Simulation summary

Within r2SCAN+rVV10, Pm-3m BaMoO3(100) on Pm-3m ScRh3(100) is found to have a work of separation of 3.43 J/m², a shortest distance across of 2.03 Å and a contact potential of -1.44 eV.